With r2SCAN, we obtain for Pt₇Pb (Fm3̄m) (with the lattice vectors of Pt₇Ge) a density of states N(E) averaged over approximately E_F ± 0.2 eV of 1.019 states/eV per atom, a Hill-averaged shear modulus G_H of 63.21 GPa, a VRH Young's modulus of 177.8 GPa, an elastic constant C11 of 380.4 GPa, an elastic constant C12 of 283.0 GPa and an elastic constant C44 of 75.23 GPa.

With LDA, we obtain for YPdAu₄ (F4̄3m) a density of states N(E) averaged over approximately E_F ± 0.2 eV of 0.514 states/eV per atom.